r2SCAN meta-GGA predicts that O on N's site next to a vacancy of N in beta-Si3N4 (space group P63/m) (charge 0, on the N site with 3 Si at 1.73 Å and the N site with 3 Si at 1.73 to 1.74 Å) (remark: such values missed their lab check) has an average change in nitrogen 1s binding energy from its perfect-crystal value for 2 atoms 2.4 Å from the defect center (initial-state approximation) of 0.08 eV, an average change in nitrogen 1s binding energy from its perfect-crystal value for 2 atoms 3.2 Å from the defect center (initial-state approximation) of 0.25 eV, an average change in nitrogen 1s binding energy from its perfect-crystal value for 2 atoms 3.5 Å from the defect center (initial-state approximation) of 0.02 eV, a defect-induced change in the 1s binding energy of one nitrogen atom 3.6 Å from the center of the defect (initial-state model, relative to the perfect crystal) of 0.27 eV, an average change in nitrogen 1s binding energy from its perfect-crystal value for 2 atoms 4.0 Å from the defect center (initial-state approximation) of 0.05 eV and an initial-state N 1s BE shift vs. pristine bulk (one atom at 4.2 Å from the defect center, lower-valued of 2 distinct environments there) of -0.50 eV.
r2SCAN meta-GGA predicts that a vacancy of Al next to a vacancy of N in wurtzite AlN (space group P63mc) (charge 0) (remark: such values missed their lab check) has an average change in nitrogen 1s binding energy from its perfect-crystal value for 2 atoms 2.5 Å from the defect center (initial-state approximation) of -1.75 eV, a defect-induced change in the 1s binding energy of one nitrogen atom 2.6 Å from the center of the defect (initial-state model, relative to the perfect crystal) of -1.56 eV, an average change in nitrogen 1s binding energy from its perfect-crystal value for 2 atoms 3.2 Å from the defect center (initial-state approximation) of 0.55 eV, a defect-induced change in the 1s binding energy of one nitrogen atom 3.9 Å from the center of the defect (initial-state model, relative to the perfect crystal) of 0.66 eV and a defect-induced change in the 1s binding energy of one nitrogen atom 5.2 Å from the center of the defect (initial-state model, relative to the perfect crystal) of 0.88 eV.